Computed values

Q: What does DFT (PBEsol) give for the band of the O-H stretch of weakly hydrogen-bonded OH bonded to Si (the lower in wavenumber of 2 such; 4 modes per cell) at the reacting site after the step O-SiMe3* + BCl3 → O-BCl2* + SiMe3Cl (earlier: SiMe3(NMe2) binds at O-H and loses NMe2 as HNMe2) on low-cristobalite SiO₂(101) (single-silanol coverage: 4.9 nm⁻²) (1.6 nm² surface cell) (remark: not checked against measurements; the product may have lower forms; rough, from few k-points)?
A: The sum of the two in-plane components of the infrared intensity per cell is 1500 km/mol.

Q: What does DFT (PBEsol) give for the band of the antisymmetric deformation of CH3 bonded to C (4 modes per cell) at the reacting site after the step O-AlMe(OiPr)* + H2O → O-Al(OH)(OiPr)* + CH4 (earlier: AlMe2(OiPr) monomer binds at O-H and loses Me as CH4) on amorphous InGaZnO4 with 6.9 OH per nm² (1.2 nm² cell) (remark: not checked against measurements; one small patch, and a learned potential made the glass; the product may have lower forms; rough, from few k-points)?
A: The sum of the two in-plane components of the infrared intensity per cell is 5.9 km/mol.

Task: estimate the r2SCAN+rVV10 result for the band of the antisymmetric N-C stretch of CH3 bonded to N (mixed with the rock of CH3 bonded to N; the higher in wavenumber of 2 such; 4 modes per cell) at the reacting site after the step Hf(NMe2)4 → Hf(NMe2)3* + NMe2* on bare Ru(0001) (1.0 nm² cell) (remark: not checked against measurements; the product may have lower forms).
Answer: integrated IR absorption intensity per cell, polarised along the surface normal 4.0 km/mol

Q: What does DFT (PBEsol) give for the band of the symmetric Ru-C stretch of CH bonded to two C and Ru (mixed with the bend of OH bonded to Hf and Ru; one mode per cell) at the reacting site after the step O-H* + Ru(EtCp)(dmpd) → O-Ru(EtCp)* + Hdmpd (dmpd = 2,4-dimethylpentadienyl) on hydroxyl-terminated monoclinic HfO₂(1̄11) with 2.3 terminal and 2.3 bridged OH per nm² (1.3 nm² surface cell) (remark: not checked against measurements; the product may have lower forms)?
A: The integrated IR absorption intensity per cell, polarised along the surface normal is 6.4 km/mol.

Q: What does r2SCAN+rVV10 give for the band of the N-H stretch of weakly hydrogen-bonded NH bonded to two Si (one mode per cell) at the reacting site after the step O-H* + SiMe3(NMe2) → O-SiMe3* + HNMe2 on (0001) face of beta-Si₃N₄ carrying 6.0 OH sites and 6.0 NH sites per nm² (1.5 nm² surface cell) (remark: not checked against measurements; the product may have lower forms)?
A: The integrated IR absorption intensity per cell, polarised along the surface normal is 26 km/mol.

Task: estimate the DFT (PBEsol) result for the band of the antisymmetric Hf-Cl stretch of Cl bonded to Hf (mixed with the motion of the slab's own bonds; 2 modes per cell) at the reacting site after the step O-H* + HfCl4 → O-HfCl3* + HCl on Si0.5Ge0.5(100), with OH on each dimer's Si and H on its Ge, on alternate sides of the row (1.2 nm² cell) (remark: not checked against measurements; one random arrangement of the alloy; the product may have lower forms; less sure, as it couples to atoms that were held).
Answer: integrated IR absorption intensity per cell, polarised along the surface normal 23 km/mol

Q: What does rev-vdW-DF2 give for the band of the antisymmetric N-C stretch of CH3 bonded to N (3 modes per cell) at the reacting site after the step Ge-H* + Hf(NMe2)4 → Ge-Hf(NMe2)3* + HNMe2 on (111) face of germanium with one hydrogen atom chemisorbed on each outermost atom (1.2 nm² surface cell) (remark: not checked against measurements; the product may have lower forms)?
A: The integrated IR absorption intensity per cell, polarised along the surface normal is 7.5 km/mol.

Task: estimate the rev-vdW-DF2 result for the band of the bend of OH bonded to three La (the 4th highest in wavenumber of 4 such; one mode per cell) at the reacting site after the step O-H* + O-HfCl3* → (O)2HfCl2* + HCl (earlier: HfCl4 binds at O-H and loses Cl as HCl) on hydroxyl-covered (0001) facet of hexagonal-phase La₂O₃ (10.0 OH/nm²) (1.2 nm² surface cell) (remark: not checked against measurements; one of several forms of this termination; the product may have lower forms; less sure, as it couples to atoms that were held).
Answer: integrated IR absorption intensity per cell, polarised along the surface normal 0.5 km/mol

Q: What does HSE06-D3(BJ) give for the band of the rock of CH3 bonded to N (the higher in wavenumber of 2 such; 4 modes per cell) at the reacting site after the step Hf(NMe2)4 → Hf(NMe2)3* + NMe2* on bare AlN(101̄0) surface (0.9 nm² surface cell) (remark: not checked against measurements; this method's intensities are noisy here, and weak ones by twofold or more; the product may have lower forms)?
A: The integrated IR absorption intensity per cell, polarised along the surface normal is 42 km/mol.

Q: What does DFT (PBEsol) give for the band of the bend of CH bonded to two C and Ir (mixed with the C-C stretch of CH bonded to two C and Ir; the 4th highest in wavenumber of 5 such; 4 modes per cell) at the reacting site before the step C5H5* + H* → CpH (earlier: CpH dissociates at a bond to H) on bare Ir(111) (1.0 nm² cell) (remark: not checked against measurements)?
A: The integrated IR absorption intensity per cell, polarised along the surface normal is 0.2 km/mol.

Task: estimate the DFT (PBEsol) result for the band of the symmetric N-C stretch of CH3 bonded to N (mixed with the rock of CH3 bonded to N; one mode per cell) at the reacting site after the step Si-H* + Mo(NtBu)2(NMe2)2 → Si-Mo(NtBu)2(NMe2)* + HNMe2 on Si(100)-(2×1), with one H on each dimer atom (1.2 nm² cell) (remark: not checked against measurements; the product may have lower forms; rough, from few k-points).
Answer: sum of the two in-plane components of the infrared intensity per cell 120 km/mol

Task: estimate the DFT (PBEsol) result for the band of the Si-N stretch of N bonded to two C and Si (one mode per cell) at the reacting site before the step O-H* + O-SiMe2(NMe2)* → (O)2SiMe2* + HNMe2 (earlier: SiMe2(NMe2)2 binds at O-H and loses NMe2 as HNMe2) on hydroxylated α-Al₂O₃(0001) surface with 15.3 bridging OH groups per nm² (1.4 nm² surface cell) (remark: not checked against measurements; less sure, as it couples to atoms that were held).
Answer: integrated IR absorption intensity per cell, polarised along the surface normal 3.7 km/mol

Task: estimate the DFT (PBEsol) result for the band of the torsion of OH bonded to Si (mixed with the motion of the slab's own bonds; 3 modes per cell) at the reacting site before the step O-H* + HfCl4 → O-HfCl3* + HCl on OH-functionalized 4H-SiC(0001) with one group per top-layer Si atom (1.0 nm² surface cell) (remark: not checked against measurements; an idealized termination; less sure, as it couples to atoms that were held).
Answer: integrated IR absorption intensity per cell, polarised along the surface normal 0.1 km/mol

Task: estimate the rev-vdW-DF2 result for the band of the Mo-Cl stretch of Cl bonded to Mo (mixed with the skeletal bend at Mo bonded to Cl and three O; one mode per cell) at the reacting site after the step O-H* + MoO2Cl2 → O-MoO2Cl* + HCl on GaAs(110) passivated with one OH group on every outermost Ga and one H atom on every outermost As (1.4 nm² surface cell) (remark: not checked against measurements; the product may have lower forms).
Answer: integrated IR absorption intensity per cell, polarised along the surface normal 30 km/mol

Q: What does r2SCAN+rVV10 give for the band of the C-C stretch of CH bonded to two C (mixed with the bend of CH bonded to two C; bend of CH bonded to two C and two Co; the 3rd highest in wavenumber of 4 such; one mode per cell) at the reacting site after the step aniline → NHPh* + H* (aniline dissociates at a bond to H) on Co(0001) (clean) (0.8 nm² surface cell) (remark: not checked against measurements; the product may have lower forms)?
A: The integrated IR absorption intensity per cell, polarised along the surface normal is 0.1 km/mol.

Q: What does DFT (PBEsol) give for the band of the C-H stretch of CH2 bonded to two Mo and O (the higher in wavenumber of 2 such; one mode per cell) at the reacting site after the step OMe* → H2C=O* + H* (earlier: OMe is adsorbed alone) on bare Mo(110) (1.1 nm² cell) (remark: not checked against measurements; the product may have lower forms)?
A: The integrated IR absorption intensity per cell, polarised along the surface normal is 0.0 km/mol.